Simulation summary

Crystal  Case  Method  Remark  Internal electric field along the film normal (positive along the polarization) [MV/cm]
short-circuited Mo(110)/Hf0.5Zr0.5O2(001)/Mo(110) capacitor with a polar Pca2_1 film  8 cation planes thick, ordered alloy, bcc Mo strained to fit the film, abrupt single-domain model, polarization counted from cubic fluorite, with Sr in place of all the outermost cations and 1 O removed for each outermost cation at its top interface, polarized away from the top interface  TASK on r2SCAN+rVV10 geometries  not checked against measurements  -4.0
a shorted capacitor of polar (Pca21) HfO2 (001) between Al(111) electrodes  8 cation planes thick, fcc Al strained to fit the film, abrupt single-domain model, polarization counted from cubic fluorite  self-consistent HSE06 on r2SCAN+rVV10 geometries  not checked against measurements; the electrode is strained by up to 7.3%; a hybrid is unreliable in the metal  1.3
a shorted capacitor of polar (Pca21) ZrO2 (001) between NiO2-ended LaNiO3(001) electrodes  8 cation planes thick, cubic perovskite LaNiO3 strained to fit the film, abrupt single-domain model, polarization counted from cubic fluorite  LDA on r2SCAN+rVV10 geometries  not checked against measurements; the electrode is strained by up to 5.7%; an electrode reconstructed; sensitive to spin; carriers spilled into the film in r2SCAN+rVV10, so barriers and fields reflect a pinned band edge, not the interface  0.2
a shorted capacitor of polar (Pca21) ZrO2 (001) between Re(0001) electrodes  8 cation planes thick, hcp Re strained to fit the film, abrupt single-domain model, polarization counted from cubic fluorite  LDA on r2SCAN+rVV10 geometries  not checked against measurements; the electrode is strained by up to 6.0%  4.6
wurtzite Al0.67Sc0.33N(0001) thin-film capacitor with its top and bottom Mo(110) electrodes shorted together  8 cation planes thick, ordered alloy with zigzag chains of the rarer cation, bcc Mo strained to fit the film, single domain, with 1/3 O added for each outermost cation at its top interface, polarized away from the top interface  RPBE on r2SCAN+rVV10 geometries  not checked against measurements; an interface reacted  0.0
short-circuited W(110)/ZrO2(001)/W(110) capacitor with a polar Pca2_1 film  8 cation planes thick, bcc W strained to fit the film, abrupt single-domain model, polarization counted from cubic fluorite, with 1/2 O removed and 1/2 F added for each outermost cation at its top interface, polarized away from the top interface  RPBE on r2SCAN+rVV10 geometries  not checked against measurements  2.8
a shorted capacitor of polar (Pca21) HfO2 (001) between Si-ended NiSi2(001) electrodes  8 cation planes thick, fluorite-type NiSi2 strained to fit the film, abrupt single-domain model, polarization counted from cubic fluorite  PBEsol in Quantum ESPRESSO on r2SCAN+rVV10 geometries  not checked against measurements; the electrode is strained by up to 6.7%; an electrode reconstructed  -0.6
orthorhombic (Pca2_1) Hf0.5Zr0.5O2(001) ferroelectric capacitor with Ti-terminated TiN(111) electrodes at zero bias  single-domain ordered alloy with 8 cation layers, abrupt contacts to rock-salt TiN strained to the film's lattice, zero of polarization at cubic fluorite, polarized toward the top contact, where 1/2 F is added per outermost cation  LDA on r2SCAN+rVV10 geometries  not checked against measurements; sensitive to spin  -0.5
a shorted capacitor of tetragonal (P4mm) PbTiO3 (001) between Cr(001) electrodes  16 cation planes thick, ending in TiO2 below and PbO above, bcc Cr strained to fit the film, abrupt single-domain model, polarized toward the top interface  RPBE on r2SCAN+rVV10 geometries  not checked against measurements; carriers spilled into the film in r2SCAN+rVV10, so barriers and fields reflect a pinned band edge, not the interface  -1.4
short-circuited W(110)/Hf0.5Zr0.5O2(001)/W(110) capacitor with a polar Pca2_1 film  8 cation layers thick, ordered alloy, bcc W strained to match the film, abrupt single-domain model, polarization referenced to cubic fluorite, top interface with all outermost cations replaced by Sc and 1/2 O removed per outermost cation, polarization pointing toward that interface  LDA on r2SCAN+rVV10 geometries  not checked against measurements; the film became distorted at an interface  -3.0
a shorted capacitor of polar (Pca21) HfO2 (001) between N-ended TaN(111) electrodes  8 cation planes thick, rock-salt TaN strained to fit the film, abrupt single-domain model, polarization counted from cubic fluorite  PBEsol on r2SCAN+rVV10 geometries  not checked against measurements; an electrode reconstructed  11.1
orthorhombic (Pca2_1) HfO2(001) ferroelectric capacitor with N-terminated TiN(111) electrodes at zero bias  d = 8 cation planes, B1-phase TiN strained to be commensurate with the film, one domain, abrupt junctions, P referred to the cubic fluorite parent phase  r2SCAN+rVV10  not checked against measurements; an electrode reconstructed  10.9
wurtzite Al0.67Sc0.33N(0001) thin-film capacitor with its top and bottom Pt(111) electrodes shorted together  8 cation planes, ordered alloy with zigzag chains of the minority cation, fcc Pt strained to the film, abrupt single-domain model, first metal plane of the top electrode replaced by Ta, polarization pointing toward the top interface  LDA on r2SCAN+rVV10 geometries  not checked against measurements; an electrode reconstructed  -0.4
wurtzite Al0.67Sc0.33N(0001) grown on Pt(111) and capped with W(110), under short-circuit conditions  8 cation planes thick, ordered alloy with zigzag chains of the rarer cation, fcc Pt and bcc W strained to fit the film, abrupt single-domain model, polarized toward the top interface  PBEsol on r2SCAN+rVV10 geometries  not checked against measurements; an electrode reconstructed  -1.9
short-circuited TiN(111)/ZnO(0001)/TiN(111) capacitor with a wurtzite film and Ti-terminated electrodes  single-domain film of 8 cation layers, rocksalt TiN strained to the film lattice  LDA on r2SCAN+rVV10 geometries  not checked against measurements; an interface reacted; sensitive to the k-mesh; carriers spilled into the film in r2SCAN+rVV10, so barriers and fields reflect a pinned band edge, not the interface  2.3
shorted ferroelectric capacitor of (001)-oriented Hf0.5Zr0.5O2 (space group Pca2_1) with NiO2-terminated LaNiO3(001) electrodes  8 cation planes thick, ordered alloy, cubic perovskite LaNiO3 strained to fit the film, abrupt single-domain model, polarization counted from cubic fluorite  r2SCAN+rVV10  not checked against measurements; the electrode is strained by up to 6.2%; an electrode reconstructed; a band edge is near the Fermi level in r2SCAN+rVV10, so carriers may spill into the film  -1.0